According to ωB97M-V/SMD//B3LYP-D4, the aqueous cleavage of the Si-Si bond of SiH-Si across the dimer of a nine-atom cage cut from Si(100) and capped with H (a cluster model of silicon) by F⁻ (extra explicit waters: 3, etchant: 1 M, mechanism: associative) (remark: this method missed its lab check) has a free energy of the product complex with respect to the isolated reactants at 25 °C of -26.6 kJ mol⁻¹.
At the r2SCAN-D4//ωB97X-D3(BJ) level, the gas-phase dissociative electron attachment e⁻ + VCl → V⁻ + Cl (remark: not checked against measurements) shows a 0 K thermochemical limit for the reaction of 4.03 eV.
At the rev-vdW-DF2//r2SCAN+rVV10 level, the reaction GeH2* → Ge* + H2(g) (elimination from an adsorbed fragment; the group's H leaves with one of its own H atoms) bridging the two atoms of one dimer (Ge and Ge) on Ge-terminated Si(001)-(2×1), clean apart from the reaction site, with Ge as the top atomic layer (2.36 nm² surface cell) (remark: not checked against measurements; the surface rearranged as it relaxed) shows an overall reaction energy, products separated of 0.31 eV, a ΔEr to the adsorbed product state, prior to desorption of 0.23 eV and an E_des of the gaseous product of 0.07 eV.
According to rev-vdW-DF2, the band of the rock of BH2 bonded to two Ge (mixed with the twist of BH2 bonded to two Ge; one mode per cell) at the reacting site after the step B2H6(g) → BH3* + BH3(g) (at the two atoms of one dimer (bare Ge and bare Ge)) on otherwise H-covered Si(001)-2×1, with its top layer of Ge (cell area 2.4 nm²) (remark: the product may have lower forms) has a harmonic vibrational wavenumber ν̃ of 600 1/cm.
At the RPBE//rev-vdW-DF2 level, the reaction Al(N(CH3)2)3* → Al(N(CH3)2)2* + N(CH3)2* on Al-terminated θ-CuAl2(001) shows a transition-state energy relative to the adsorbed reactant of 0.59 eV and an ETS − E(gas-phase reactant) of -0.48 eV.
At the LAK on r2SCAN geometries level, an In atom (neighbours O at 2.08, 2.10, 2.13, 2.15 and 2.26 Å; nearest metal Ga at 3.10 Å; 6.3 Å from the defect) at an O vacancy holding one H (charge 0; as H on metal; the missing O was bonded to 3 Ga; nearest metals Ga at 1.8 Å, Ga at 2.0 Å, Ga at 2.3 Å, In at 2.9 Å and Zn at 3.1 Å) in amorphous In-Ga-Zn oxide (In:Ga:Zn = 1:4:1) (remark: a learned potential made the glass; the structure isn't a minimum in HSE06; this form is never the stable one in HSE06) shows a s-channel spin population in the atom's projector augmented-wave sphere of 0.002 electrons, a p-projected spin density integrated over the atomic PAW sphere of 0.001 electrons and a d component of the site-projected spin magnetisation (PAW sphere) of 0.000 electrons.
According to DD-PBE0 on HSE06 geometries, the magnesium–vacancy complex (Mg_Zn–v_Zn) in monoclinic InGaZnO4 in P2/m (Ga and Zn ordered in rows, charge -1, spin 1/2, about C1 symmetry, nucleus: Ga with 4 O at 1.82 to 1.89 Å, 2.39 Å from the atom with the most spin) (remark: this charge is never the stable one) has a ⁶⁹Ga quadrupole coupling constant of -20.0 MHz and a ∫(ρ↑ − ρ↓) dV over the atom's Voronoi cell of -0.005 electrons.
According to r²SCAN, the vacancy–hydrogen complex (v_N–H_i) in wurtzite GaN in P63mc (charge +2, C3v symmetry, local vibrational mode: the highest of 2, 2-fold degenerate) (remark: the H fills the vacancy; may lie within the host's longitudinal optical band) has an ω_harm of 776 1/cm and a harmonic vibrational frequency (72-site supercell, single k-point) of 781 1/cm.
According to TASK on r2SCAN geometries, SnO2 (P42/mnm) with Nb on 4.17% of the Sn sites (1.1×10²¹ cm⁻³) (periodic array of neutral dopants, at the undoped r2SCAN lattice, no spin-orbit coupling) (remark: the same calculation in HSE06 missed its lab check; dopant states pin the Fermi level, so the carrier count is an estimate) has an absorption-edge blueshift of the pristine host in the rigid-band approximation (RBA) at equivalent electron doping of 0.316 eV, an optical effective mass for the same electron doping modeled by a rigid Fermi-level shift in the undoped host of 0.287 m₀ and an unscreened plasma energy of the undoped host in the rigid-band approximation at the same electron concentration of 0.665 eV.
According to PW6B95-D3(BJ)//ωB97X-D3(BJ), the gas-phase abstraction Ir(MeCp)(chd) + OH → Ir(cyclo[C(CH2)CHCHCHCH])(chd) + H2O (chd: 1,3-cyclohexadiene) (remark: the same calculation in ωB97M-V missed its lab check on transition metals' reaction enthalpies) has a 298 K reaction enthalpy of -108.1 kJ mol⁻¹.
According to transition-state theory with Eckart tunneling on ωB97M-V//ωB97X-D3(BJ), the gas-phase oxidative addition RhCl(CO)2 + SiH2Cl2 → Rh(SiH2Cl)Cl2(CO)2 (remark: this method missed its lab check on rates; overstated, as the saddle lies below the reactants; may be far slower at low pressure) has a log₁₀ of the rate coefficient in cm³ molecule⁻¹ s⁻¹ at 100 °C in the high-pressure limit of -11.7, a log₁₀ of the rate coefficient in cm³ molecule⁻¹ s⁻¹ at 200 °C in the high-pressure limit of -12.5, a log₁₀ of the rate coefficient in cm³ molecule⁻¹ s⁻¹ at 300 °C in the high-pressure limit of -13.0 and a log₁₀ of the rate coefficient in cm³ molecule⁻¹ s⁻¹ at 400 °C in the high-pressure limit of -13.3.
According to r²SCAN, the lanthanum–vacancy complex (La_Hf–v_O) in monoclinic HfO2 in P21/c (charge state +1, at the O site coordinated by 3 Hf at 2.04–2.14 Å) has a Bader atomic charge at a single Hf site (distance to defect centre: 3.0 Å) of 2.60 e, a mean QTAIM charge q(O) of 3 atoms 3.2 Å from the centre of the defect of -1.35 e, a Bader atomic charge at a single O site (distance to defect centre: 3.9 Å) of -1.36 e, a Bader atomic charge at a single Hf site (distance to defect centre: 3.9 Å) of 2.65 e, a Bader atomic charge at a single O site (distance to defect centre: 4.5 Å) of -1.33 e and a Bader atomic charge at a single O site (distance to defect centre: 4.7 Å) of -1.35 e.
At the LAK on r2SCAN geometries level, a Zn atom (neighbours O at 1.86, 1.96 and 2.13 Å; H at 1.67 Å; nearest metal Ga at 2.68 Å; 1.67 Å from the defect) at interstitial H (charge 0; as H on metal; nearest metals Zn at 1.7 Å, Zn at 1.7 Å, Zn at 3.3 Å, Ga at 3.4 Å and In at 3.5 Å) in amorphous indium gallium zinc oxide with an atomic ratio of In:Ga:Zn = 1:1:4 (remark: a learned potential made the glass; the structure isn't a minimum in HSE06; this form is never the stable one in HSE06) shows a s-channel spin population in the atom's projector augmented-wave sphere of -0.001 electrons, a p-projected spin density integrated over the atomic PAW sphere of 0.023 electrons and a d component of the site-projected spin magnetisation (PAW sphere) of 0.044 electrons.
According to r²SCAN, an O atom (bonded to 2 In and 1 Ga; 2.46 Å from the defect) at an O vacancy holding two H (charge 0; as two H on metals; the missing O was bonded to 4 In; nearest metals In at 1.9 Å, In at 2.2 Å, In at 2.4 Å, In at 2.4 Å and Ga at 3.4 Å) in amorphous indium gallium zinc oxide with an atomic ratio of In:Ga:Zn = 3:1:2 (remark: such values missed their lab check; a learned potential made the glass) has an electric quadrupole coupling constant C_Q of the O-17 nucleus of 4.14 MHz and an asymmetry parameter of the nuclear quadrupole interaction of 0.35.
According to ωB97X-D3(BJ), gaseous (CH2SiCl2)2⁺ (doublet, cation of: 1,1,3,3-tetrachloro-1,3-disilacyclobutane) has a ZPVE of 1.652 eV.
According to ωB97M-V/C-PCM//B3LYP-D4, aqueous-phase scission of the gallium–arsenic bond in Ga(OH)2(H2O)-AsH2 (a molecular model for GaAs) by the OH⁻ ion (6 more waters included explicitly, 1 mol dm⁻³ etchant, proceeds by hydrolysis) (remark: this method missed its lab check; includes the metal's uptake of water; the metal may hold too few waters) has a Gibbs energy change ΔG for forming the prereaction complex from the separated reactants at 25 °C of -69.6 kJ mol⁻¹, a Gibbs energy of the intermediate relative to the separated reactants (with the bond broken and no new group other than water on the metal, 25 °C) of 8.5 kJ/mol, a ΔG of TS2 vs. separated reactants (H transfer, 25 °C) of 8.7 kJ mol⁻¹ and a free energy of the product complex with respect to the isolated reactants at 25 °C of -57.9 kJ mol⁻¹.
At the B3LYP-D4/C-PCM level, the SnO2 model cluster Sn(OH)3-OSn(OH)3 at the first transition state of its tin–oxygen bond cleavage by HF in aqueous medium (4 further explicit waters, etchant at 1 mol/L, a path on which the metal first binds the new group; at this point: Sn-F forms and H transfer) shows a Sn–O_LG distance (LG: leaving group) of 2.153 Å, an imaginary-mode frequency νi (magnitude) of 48 1/cm, a length of the forming Sn–F bond of 3.273 Å and an entering group–reaction centre–leaving group angle of 89 °.
According to ωB97M-V/SMD//B3LYP-D4, the aqueous cleavage of the Si-O bond of SiF2-O in the ring SiF2O(SiH2O) (a cluster model of strained SiO2) by water (associative reaction in pure water with 3 more waters included explicitly) (remark: this method missed its lab check) has an electronic energy of the reactant complex relative to the isolated reactants of -16.4 kJ mol⁻¹, an electronic energy of formation of the first intermediate (adduct) from the isolated reactants of -76.7 kJ mol⁻¹, a ΔE(TS2, H transfer) relative to separated reactants of -74.3 kJ mol⁻¹, a ΔE_elec of INT2 (adduct) vs. separated reactants of -92.0 kJ mol⁻¹, an Eel(TS3, Si–O breaking and H transfer) − Eel(separated reactants) of -87.5 kJ mol⁻¹ and a ΔE_elec of the product complex vs. separated reactants of -158.6 kJ mol⁻¹.
According to rev-vdW-DF2, one Cl atom filling a monovacancy 3.0 Å beneath the Mo(100) surface (remark: this method missed its lab check on pure metals) has a reaction energy for substituting Cl for Mo, consuming HCl(g) and yielding ½ H2(g) and Mo(s) of 3.23 eV and an energy of segregation from the corresponding site 4.6 Å deep to this site (negative if favorable) of -0.72 eV.
According to harmonic transition-state theory on optB88-vdW//rev-vdW-DF2, RuO(acac)* dissociation to Ru(acac)* + O* on the (10-11) surface of ruthenium (acac: acetylacetonate) (remark: the same calculation in rev-vdW-DF2 missed its lab check on barriers) has a log10 of the forward rate constant in s⁻¹ at 200 °C of 9.4, a log10 of the forward rate constant in s⁻¹ at 300 °C of 10.1 and a log10 of the forward rate constant in s⁻¹ at 400 °C of 10.5.
At the LAK ΔSCF on r2SCAN geometries level, an O atom (neighbours Ga at 1.90 Å (which has 5 O), Zn at 2.09 Å (5 O), In at 2.10 Å (5 O), Zn at 2.12 Å (4 O); 3.79 Å from the defect) at interstitial H (charge -1; as H on metal; nearest metals Zn at 1.6 Å, Zn at 1.9 Å, Zn at 2.8 Å, Zn at 3.0 Å and In at 3.1 Å) in amorphous indium gallium zinc oxide with an atomic ratio of In:Ga:Zn = 2:1:3 (remark: not checked against measurements; a learned potential made the glass; the structure isn't a minimum in HSE06; usually not the lowest form at this charge; without the cell's charged background, about 0.2 eV higher per unit of positive charge) shows an O 1s core-level binding energy shift relative to the O average in the defect-free film of -0.05 eV.
According to r2SCAN+rVV10, the reaction Si-CH3 + H2 → Si-H + CH4 of one molecule with one Si-CH3 bond in OSG network (SiCOH) of composition Si22C22O33H66 with as many CH3 groups as silicon atoms (one site picked for a low-lying product, d(Si–C) = 1.85 Å, attacked Si bound to 3 O + 1 C, leaving C to 3 H + 1 Si, ∠Si–C–X = 110°, 110°, 113°) (remark: barely checked against measurements; the glass is a bond-switching model; other bonds change too; probably about 0.2 eV too low, to judge by coupled cluster on molecules) has a TS energy (relative to the isolated molecule and bare glass) of 3.06 eV and a barrier height from the molecule's lowest-energy configuration adjacent to the bond of 3.03 eV.
According to HSE06 on r2SCAN geometries, an O atom (neighbours Zn at 1.97 Å (which has 4 O), In at 2.20 Å (5 O), In at 2.27 Å (7 O), In at 2.37 Å (6 O); 2.76 Å from the defect) at an O vacancy (charge +2; the missing O was bonded to 3 In; nearest metals In at 2.1 Å, In at 2.6 Å, In at 3.4 Å, In at 3.5 Å and In at 3.5 Å) in amorphous ternary oxide containing indium and zinc in a mole ratio of 2 to 1 (remark: such values missed their lab check; a learned potential made the glass) has an electric quadrupole coupling constant C_Q of the O-17 nucleus of -3.00 MHz and an asymmetry parameter of the nuclear quadrupole interaction of 0.38.
At the PBEsol on r2SCAN geometries level, interstitial Co in Ti2AlC in P63/mmc (remark: not checked against measurements) shows a solution energy of Co relative to bulk Co of 0.66 eV.
According to r2SCAN ΔSCF on HSE06+D3(BJ) geometries, an O atom (bonded to 2 Al at 1.68 Å with an angle of 119°; 2.0 Å into the amorphous Al2O3 from the interface) in a stack of a-Al2O3/1L-WSe2 heterostructure (remark: atoms' shifts narrowly missed their lab check; one small model of the interface) has an O 1s chemical shift from the average binding energy in the bulk-like region of the amorphous Al2O3 of -0.68 eV.
According to PBEsol ΔSCF on r2SCAN+rVV10 geometries, an O atom (in CO; bonded to C) of reacted CO (turned into C2H3O (with CH3 from the slab, on Si)) on (101) surface of α-cristobalite SiO2 with Si-CH3 groups at a coverage of 4.9 nm⁻² (adsorbed at a surface density of 0.61 × 10¹⁴ per cm²) (remark: its lab check passed, but had no case like this; other products may be lower) has a BE(O 1s) relative to E_vac of the surface prior to adsorption (single-line experimental calibration) of 536.85 eV and an O 1s core-level shift with respect to the substrate line of 0.06 eV.
At the harmonic transition-state theory on r2SCAN+rVV10//rev-vdW-DF2 level, the formation of SiI2* and iPr-AMD* from SiI2N(C(CH3)(NCH(CH3)2))(CH(CH3)2)* on δ-Ni2Si(100) terminated by nickel (unit cell edges b < a < c) (iPr-amd: N,N'-diisopropylacetamidinate) (remark: the same calculation in rev-vdW-DF2 missed its lab check on barriers) shows a log10 of the forward rate constant in s⁻¹ at 200 °C of 8.4, a log10 of the forward rate constant in s⁻¹ at 300 °C of 9.1 and a log10 of the forward rate constant in s⁻¹ at 400 °C of 9.6.
According to rev-vdW-DF2, the reaction Ti(N(CH3)2)2N* → Ti(N(CH3)2)N* + N(CH3)2* on N/Ti-terminated TiN(100) has a Ti-N bond length in the transition state (breaking bond) of 3.85 Å, a rigid-slab imaginary frequency at the first-order saddle point, given as a positive number of 144 1/cm, a q_Bader(ads) at the TS of -0.80 e and a ΔE_ZPE‡ for the forward reaction of -0.08 eV.
According to LAK ΔSCF on r2SCAN geometries, an O atom (bonded to 3 Hf at 2.00 to 2.13 Å; 2.8 Å from the defect's centre; 4.2 Å into the monoclinic HfO2(010) from the electrode's outer plane) at F on O's site (2.0 Å into the monoclinic HfO2(010) from the electrode's outer plane) in a stack of m-phase HfO2(010) film between TiN(001) contacts with 3.7 added oxygen atoms per square nanometer (remark: atoms' shifts narrowly missed their lab check; one small model of the interface) has a defect-induced shift in the O 1s binding energy of the same atom of 0.20 eV.
At the DLPNO-CCSD(T)/CBS//B3LYP-D4 plus ωB97M-V/SMD solvation level, the aqueous cleavage of the Ge-Ge bond of GeH3-GeH3 (a cluster model of germanium) by F⁻ (3 further explicit waters, etchant at 1 mol/L, direct path with no adduct) (remark: this method missed its lab check; no saddle was found, so a constrained structure stands in for it) shows a Gibbs free energy change from the isolated reactants to the first transition state, where the germanium–fluorine bond forms and the germanium–germanium bond breaks, at 25 °C of 141.7 kJ mol⁻¹ and a Gibbs free energy of TS2 (Ge–O bond formation) relative to the separated reactants at 25 °C of 145.5 kJ mol⁻¹.
At the r2SCAN-D4//ωB97X-D3(BJ) level, the gas-phase reaction HCl + Si(OCH3)(OSiH3)3 → Si(OH)(OSiH3)3 + CH3Cl (second reactant: a molecular model of a methoxy group; surface modeled: silica) (remark: not checked against measurements) shows a 298 K reaction enthalpy of -22.9 kJ mol⁻¹.
According to detailed balance with unit sticking on rev-vdW-DF2, cyclo[CH2CH2CH2CHCH] adsorbed on Al/Co-terminated CoAl(110) (remark: this method missed its lab check on binding energies) has a log10 k_des(200 °C) in s⁻¹ of 3.4, a log10 k_des(300 °C) in s⁻¹ of 5.9 and a log10 k_des(400 °C) in s⁻¹ of 7.6.